DFT results

Zn8Hf3Sc in No. 156 was studied in r2SCAN+SOC, where its density of electronic states g(E) within roughly 0.4 eV on either side of the Fermi level equals 0.800 states/eV per atom.
Within r²SCAN, the (11-20) surface of BaNiF6 in R-3m (7.3 Å film) is found to have a surface energy of 0.29 J/m^2.
Within HSE06, Ge substituting for P in RaCd2P2 in P-3m1 (1 in 12) is found to have a calculated E_gap (HOMO-LUMO) of 0.000 eV.
Ni2CoCr in No. 123 was studied in LDA (VWN), where its density of electronic states g(E) within roughly 0.4 eV on either side of the Fermi level equals 1.298 states/eV per atom, its spin polarisation of the electronic states near the Fermi level equals 54.30 % and its largest atomic spin magnetic moment equals 1.525 μB.
A neutral As-on-Te antisite defect in YAsTe in No. 129 (calculated in a cell of 48 atoms) was studied in MS-PBEl (remark: doubtful: the cells may differ in a second way, such as a distortion that only some of them made, so their differences needn't come from the stated change), where its density of electronic states g(E) within roughly 0.4 eV on either side of the Fermi level equals 0.291 states/eV per atom.
A neutral missing Ti atom (6-fold site) in Ti3Si2 in No. 127 (Ti-rich environment, 30 atoms per supercell) was studied in r2SCAN+D3(BJ)-ATM, where its energy of formation equals 3.90 eV.
Within HSE06, a neutral missing Sr atom (8-fold site) in In2Sr8P in No. 2 (33 atoms per supercell, pure elements as reference) (remark: doubtful: it includes the strain energy of another functional's geometry) is found to have an energy of formation of 1.10 eV.
Within LDA, a W dopant on a Zr site in K2NiF4-type ZrBa2O4 (sublattice concentration 1/5) (remark: doubtful: it includes the strain energy of another functional's geometry) is found to have a ΔE_sub of 4.94 eV.
Within PBEsol, a Li dopant on a Cu site in GaCuZr in No. 62 (sublattice concentration 1/8) is found to have a ΔE_sub of 0.54 eV.
The (111) surface of Ti6CSb2 in Fm-3m (9.6 Å film) was studied in r²SCAN, where its density of electronic states g(E) within roughly 0.2 eV on either side of the Fermi level equals 1.098 states/eV per atom.
A neutral Sn interstitial in Sc3SnN2 in P63/mmc (36-atom cell, from the pure elements) was studied in r2SCAN+SOC, where its energy of formation equals 5.98 eV.
The (010) surface of Ba2YS3 in C2/m (18.9 Å film) was studied in r²SCAN, where its average nearest-neighbour interatomic distance equals 2.864 Å, its film thickness (nucleus to nucleus) equals 17.36 Å and its minimum distance between any two atoms equals 2.639 Å.
Within r²SCAN, Ga2In2STe5 (010) in No. 8 (4.2 Å thin film) is found to have a surface energy of 0.20 J/m^2.
Within HSE06, ZnLaPO (100) in No. 129 (10.0 Å thin film) is found to have an ionization energy of 4.17 eV.
Within r2SCAN+rVV10, Cu2NiTi in No. 11 is found to have a density of electronic states g(E) within roughly 0.2 eV on either side of the Fermi level of 0.596 states/eV per atom.
Within HSE06, a Ti dopant on a Hf site (site 2 of 2) in NbTa2Hf3C6 in No. 164 (sublattice concentration 1/9) is found to have a density of electronic states g(E) within roughly 0.4 eV on either side of the Fermi level of 0.228 states/eV per atom.
Within MACE-MPA-0 (machine-learned potential), AgRhCaSrN in No. 47 is found to have a G_VRH of 29.54 GPa, a VRH-averaged elastic modulus E of 74.92 GPa, a Ca2RhAgN–Sr2RhAgN mixing energy (P4/mmm endmembers as reference) of 18.77 meV per atom, a Hill-averaged Poisson ratio of 0.268, a v_L (polycrystal) of 4.105 km/s and a S-wave velocity of the polycrystalline material of 2.311 km/s.
Within r²SCAN, Ni3Mn (0001) in No. 194 (4.0 Å thin film) (remark: doubtful) is found to have a density of electronic states g(E) within roughly 0.2 eV on either side of the Fermi level of 0.791 states/eV per atom and a spin polarisation of the electronic states near the Fermi level of -40.43 %.
Within PBEsol, a Br dopant on a C site in Al4CO4 in No. 36 (sublattice concentration 1/6) is found to have a ΔE_sub of 4.44 eV.
A B dopant on a Te site in NaCl-type GaTe (3.7% B-doped) was studied in HSE06, where its density of electronic states g(E) within roughly 0.4 eV on either side of the Fermi level equals 0.340 states/eV per atom.
HgTlLiTe2 in No. 12 was studied in PET-OMAD-S (machine-learned potential) (remark: without LO-TO splitting), where its top zone-centre optical mode equals 298 1/cm.
Within PBEsol, ZrSrSb2O8 in No. 65 is found to have a calculated electronic band gap of 1.32 eV.
Within PBEsol+U, the (100) surface of CaHfV2O8 in I-4m2 (3.5 Å film) (remark: doubtful: it includes the strain energy of another functional's geometry) is found to have a surface energy of 0.72 J/m^2.
Within MACE-MPA-0 (machine-learned potential), TiCuSn4 in P4/mcc is found to have a G_VRH of 14.03 GPa, a VRH-averaged elastic modulus E of 39.46 GPa, a c11 of 112.2 GPa, a c12 of 50.14 GPa, a c13 of 52.41 GPa and a c33 of 95.21 GPa.
Within r²SCAN, a neutral missing Al atom (site 2 of 3) in AlCoRuNb in No. 99 (calculated in a cell of 48 atoms) (remark: not the ground state; doubtful) is found to have a net spin magnetization integrated over the cell of 14.42 μB.
Within r2SCAN+SOC, a Cu dopant on an Ir site (4-fold site) in Ir5TiMg2B2 in No. 127 (sublattice concentration 1/20) (remark: doubtful: it includes the strain energy of another functional's geometry) is found to have a ΔE_sub of 1.20 eV.
EuFCl (100) in No. 129 (8.0 Å thin film) was studied in r²SCAN, where its surface energy equals 0.56 J/m^2.
Within PBEsol, Zn6AuPt2 (010) in No. 12 (3.8 Å thin film) is found to have an E_vac − E_F of 4.20 eV.
Within LDA, MnTi2Zr (110) in No. 123 (6.4 Å thin film) (remark: doubtful: it includes the strain energy of another functional's geometry) is found to have a surface energy of 2.18 J/m^2.
Sn2InY2 (100) in No. 127 (15.4 Å thin film) was studied in HSE06 (remark: doubtful: it includes the strain energy of another functional's geometry), where its surface energy equals 0.79 J/m^2.
The (110) surface of Sc3Co2Zn in P4/mmm (8.7 Å film) was studied in r²SCAN, where its surface energy equals 1.65 J/m^2.
Within PBEsol, Pd4SrSi2 in No. 136 is found to have an E_form of -0.75 eV atom⁻¹.